Crystal & Symmetry & Functional & Remark & Excess enthalpy over a mechanical mixture of P1 InPSSe$_{3}$ and P1 InPSTe$_{3}$ [meV/atom] \\
\hline
In$_{2}$P$_{2}$S$_{2}$TeSe$_{5}$ & P1 & HSE06 hybrid DFT & doubtful: it includes the strain energy of another functional's geometry & 4.683 \\